Simulation summary

When a surface Ge atom (bonded to 3 Ge, and to N of the adsorbate; 0.6 Å below the adsorbate-free surface's top heavy atom) beside the adsorbed product of the step Ta(NMe2)5 → Ta(NMe2)4* + NMe2* on clean Ge(100)-p(2×2) with buckled dimers (coverage 0.78 per nm²) is calculated with r²SCAN+rVV10 (remark: the product may have lower forms), the minimum Ge–Ge bond length is 2.46 Å, the longest Ge–Ge bond length is 2.62 Å and the Ge(surface)-N(adsorbate) bond distance is 2.11 Å.